When oxygen interstitial (O_i) in amorphous In-Ga oxide with In:Ga = 2:1 (at a site where it rests at charge 0 as a peroxide ion, with O bonded to Ga at 2.02 Å, Ga at 2.02 Å, In at 2.30 Å, and O bonded to In at 2.20 Å, In at 2.21 Å) is calculated with HISS (remark: a learned potential made the glass; not checked against measurements, and a related check on crystals missed; a single hole may be bound too weakly; one site in one model), the transition level ε(-1/0) measured down from the CBM is 0.60 eV, the transition level ε(-2/-1) measured down from the CBM is 1.71 eV, the transition level ε(-1/0) measured from the VBM is 2.77 eV and the transition level ε(-2/-1) measured from the VBM is 1.66 eV.

We ran binary-encounter-Bethe (BEB) theory on Hartree-Fock orbitals with an ωB97M-V threshold on gaseous GeH3(iBu) (name: isobutylgermane) (remark: not checked against measurements) and found that its Maxwell-averaged electron ionisation rate coefficient ⟨σv⟩ at Te = 2 eV is 2.5e-16 m³/s, its Maxwell-averaged electron ionisation rate coefficient ⟨σv⟩ at Te = 3 eV is 2.4e-15 m³/s, its Maxwell-averaged electron ionisation rate coefficient ⟨σv⟩ at Te = 5 eV is 1.8e-14 m³/s and its Maxwell-averaged electron ionisation rate coefficient ⟨σv⟩ at Te = 10 eV is 1e-13 m³/s.

When an isolated Cu⁰–Pt⁰ atom pair (lowest electronic state found, head-on collision, vs. center-of-mass energy) is calculated with scalar-relativistic MP2 (remark: not checked against measurements; lacks spin-orbit coupling, which matters here), the distance of closest approach r0 at E = 1 eV is 1.773 angstrom, the distance of closest approach r0 at E = 3 eV is 1.696 angstrom, the distance of closest approach r0 at E = 10 eV is 1.543 angstrom and the distance of closest approach r0 at E = 100 eV is 1.101 angstrom.

We ran ωB97M(2)//PBE0-D3(BJ) on the gas-phase reaction SiH3(NH2) → SiH2 + NH3 (remark: not checked against measurements) and found that its ΔH^‡(298 K), single step is 307.9 kJ/mol.

When RhF⁻ formation through loss of neutral OH in DEA to gaseous RhF(OH) is calculated with ωB97M-V//ωB97X-D3(BJ) (remark: not checked against measurements; a ground state's spin is unsure), the reaction threshold energy from thermochemistry at 0 K is 2.21 eV.

When the splitting of an adsorbed N₂ molecule into 2 N adatoms on Si-precovered Mo(110), Si coverage 16.9 nm⁻² (slab cell with a surface area of 1.12 nm²) is calculated with RPBE//rev-vdW-DF2 (remark: the barrier may be too high, as the path starts above the reactants' lowest state; a lower path, on which other bonds change too, may exist), the ETS − EIS, with the adsorbed reactant as initial state is 2.03 eV, the reverse activation energy relative to the separately adsorbed products is 2.89 eV and the Ea,app (from the gas-phase reactant) is 2.09 eV.

When an O atom (bonded to 4 Zn; 3.71 Å from the defect) at an O vacancy holding one H (charge -1; as H on metal; the missing O was bonded to 3 In and 1 Zn; nearest metals In at 1.7 Å, In at 2.3 Å, In at 2.5 Å, In at 2.5 Å and Zn at 3.5 Å) in amorphous In-Zn mixed oxide with a molar In-to-Zn ratio of 1:1 is calculated with r²SCAN (remark: such values missed their lab check; a learned potential made the glass; it may ionize in a larger cell; metals trap two of the electrons, and in HSE06 such forms are almost never as stable as charge +1; the sign means little, as η is near 1), the C_Q(¹⁷O) is 2.25 MHz and the quadrupole asymmetry parameter η is 0.96.

When the reaction Ba* + 2 F* + 2 Hacac(g) → Ba vacancy + Ba(acac)2(g) + 2 HF(g) at a top Ba atom (originally bonded to 7 F) on (111) surface of BaF₂ (1.48 nm² slab cell) is calculated with ωB97M-V//r2SCAN+rVV10 (remark: r2SCAN+rVV10 missed its lab check on which materials etch), the energy of the overall reaction per atom removed is 5.50 eV.

When the asymmetric 53° grain boundary (12 -10 -2 3)/(-4 -6 10 13) in hcp Ru is calculated with RPBE (remark: not checked against measurements), the specific grain boundary energy is 1.87 J m-2.

When N substituting for Si in an off-center position in trinickel silicide (Ni₃Si) (Pm3̄m) is calculated with PBEsol + defect scattering theory (remark: not checked against measurements; another form has nearly the same energy), the dρ_0/dc (c → 0) is 56.9 μΩ cm per at.%.

We ran ωB97X-D3(BJ) on the gas-phase transition state leading from NH₃ + SiH(NH₂)₃ to H₂ + Si(NH₂)₄ (singlet path; second reactant: a molecular model of a hydride on nitride; surface modeled: silicon nitride) and found that its imaginary frequency magnitude is 1288 cm⁻¹, its H–Si bond length (additional bond between the reactants) is 1.96 angstrom, its Mayer bond order of the additional H–Si bond between the two reactants is 0.17 and its sum of Hirshfeld charges on the atoms of the first reactant is 0.15 e.

We ran r2SCAN+rVV10 on a full inhibitor layer of trimethoxy(phenyl)silane (bound by SiPh(OMe)3 + H* → SiC8H11O2* + CH4O) on amorphous HfO2 with 6.7 OH per nm² (1.19 nm² cell, 2.5 molecules per nm²) (remark: one patch of a glass that a learned potential made; sensitive to the site) and found that its highest occupied state of the slab referenced to the vacuum level is -5.04 eV and its conduction band minimum of the slab relative to vacuum is -1.24 eV.

When the reaction Pt(CH3)3(Cp)* → Pt(CH3)2(Cp)* + CH3* on Si-terminated PtSi(011) (axes b < a < c) is calculated with rev-vdW-DF2 (remark: this method missed its lab check), the ETS − EIS, with the adsorbed reactant as initial state is 0.38 eV and the Ea,app (from the gas-phase reactant) is -0.45 eV.

When bis(ethylcyclopentadienyl)ruthenium adsorbed on a full inhibitor layer of butanal (bound by butanal + H* → C4H9O*; 3.0 per nm²) on hydroxylated monoclinic ZrO2(-111), with 4.5 bridging OH per nm² (1.33 nm² cell) is calculated with transition-state theory on r2SCAN+rVV10 (remark: not checked against measurements; with estimated vibrations), the kB T² d ln k_des/dT for molecular desorption at 250 °C is 0.61 eV, the log₁₀ of the Arrhenius prefactor for desorption of the intact molecule, in s⁻¹, at 250 °C is 18.2, the log10 of the molecular desorption rate constant in s⁻¹ at 150 °C is 11.0 and the log10 of the molecular desorption rate constant in s⁻¹ at 250 °C is 12.4.

When the gas-phase reaction BMe2(tBu) → BHMe2 + Me2C=CH2 is calculated with PBE0-D3(BJ) (remark: not checked against measurements), the ΔH_rxn at 298 K is 116.2 kJ/mol and the entropy of reaction at 298 K and 1 bar is 171 J/(mol K).

When the gas-phase dissociative electron attachment e⁻ + GaMe(tBu) → Ga(tBu) + CH3⁻ is calculated with B2GP-PLYP-D3(BJ)//ωB97X-D3(BJ) (remark: not checked against measurements), the reaction threshold energy from thermochemistry at 0 K is 1.48 eV.

When the first transition state in the aqueous cleavage of the Ge-N bond of Ge(OH)3-NH2 (a cluster model of the oxidised surface of a nitride of Ge) by F⁻ (3 further explicit waters, etchant at 1 mol/L, associative path; at this point: Ge-F forms) is calculated with B3LYP-D4/C-PCM, the r(Ge–N_leaving) is 1.838 angstrom, the imaginary frequency magnitude is 83 cm⁻¹, the forming Ge–F bond distance is 2.532 angstrom and the attack angle relative to the bond to the leaving group is 78 degrees.

We ran ωB97X-D3(BJ) on IrCl(CO)₂ + SiH₄ → IrH(SiH₃)Cl(CO)₂ (gas phase, oxidative addition) and found that its Si···H separation in the product after cleavage of this bond is 2.26 angstrom, its product Mayer bond order for the broken silicon–hydrogen bond is 0.17, its r_Ir–Si (new bond, product geometry) is 2.34 angstrom, its MBO of the newly formed Ir–Si bond in the product is 0.97, its r_Ir–H (new bond, product geometry) is 1.58 angstrom and its MBO of the newly formed Ir–H bond in the product is 0.75.

We ran detailed balance with unit sticking on r2SCAN+rVV10//rev-vdW-DF2 on CpH adsorbed on N-terminated ε-TaN(10-11) (remark: the same calculation in rev-vdW-DF2 missed its lab check on binding energies) and found that its desorption rate constant at 200 °C, log10(k/s⁻¹) is -13.9, its desorption rate constant at 300 °C, log10(k/s⁻¹) is -8.2 and its desorption rate constant at 400 °C, log10(k/s⁻¹) is -4.3.

When the reaction AlCl₂(OH₂)(g) + e⁻ → AlCl₂(g) + H₂O⁺(g) + 2e⁻ is calculated with B2GP-PLYP-D3(BJ)//ωB97X-D3(BJ) (remark: not checked against measurements), the reaction threshold energy from thermochemistry at 0 K is 13.26 eV.

When a surface Ge atom (bonded to H and 2 Ge, and to Sn of the adsorbate; 0.1 Å above the adsorbate-free surface's top heavy atom) beside reacted Sn(NMe2)4 (split into C6H18N3Sn (on Ge) and C2H6N (on Si)) on hydrogen-passivated Si₀.₅Ge₀.₅(100)-2×1 surface (one H on each dimer atom) (surface coverage 0.82 nm⁻²) is calculated with r2SCAN+rVV10 (remark: one random arrangement of the alloy; other products may be lower), the d(Ge–H) is 1.56 angstrom, the internuclear distance of the germanium-germanium bond is 2.45 angstrom and the Ge–Sn bond length to the adsorbate is 2.65 angstrom.

We ran transition-state theory on rev-vdW-DF2//r2SCAN+rVV10 on the reaction MoOF5* + H2 → MoHF5(OH)* on amorphous TiO2 with 4.1 OH per nm², carrying the product of O-H* + MoF6 → O-MoF5* + HF (with that O pulled off the surface in the product's settled form) (1.46 nm² cell, gas at 10 Pa) (remark: not checked against measurements; one patch of a glass that a learned potential made; the precursor's own reaction is doubtful; the reference surface relaxed to a lower form; with estimated vibrations) and found that its decadic logarithm of the rate coefficient in s⁻¹ for reaction out of the adsorbed state at 250 °C is -11.3.

When the gas-phase reaction HfCpCl3 + cyclo[OSiH2OSiH2] → Hf(OSiH2OSiH2Cl)CpCl2 (second reactant: a molecular model of a siloxane ring of two Si; surface modeled: silica) is calculated with transition-state theory with Eckart tunneling on PW6B95-D3(BJ)//ωB97X-D3(BJ) (remark: not checked against measurements; overstated, as the saddle lies below the reactants), the log10 of the high-pressure-limit rate constant (cm³ molecule⁻¹ s⁻¹) at 100 °C is -10.4, the log10 of the high-pressure-limit rate constant (cm³ molecule⁻¹ s⁻¹) at 200 °C is -11.5, the log10 of the high-pressure-limit rate constant (cm³ molecule⁻¹ s⁻¹) at 300 °C is -12.2 and the log10 of the high-pressure-limit rate constant (cm³ molecule⁻¹ s⁻¹) at 400 °C is -12.6.

When Cl substituting for Al at the coincidence interface of Al3Sc(111) with O-terminated α-quartz SiO2(0001) (one solute atom per 0.87 nm², matched at 3:4 surface cells, rotated by 30°, SiO2 strained by 1.7% and 1.7%) is calculated with GGA-PBEsol (remark: not checked against measurements; an idealized interface, with no sites tried inside the SiO2; the partner has distorted; a lower structure may exist), the lowest segregation energy, referenced to a substitutional site in bulk Al₃Sc (negative values favour segregation) is -3.32 eV.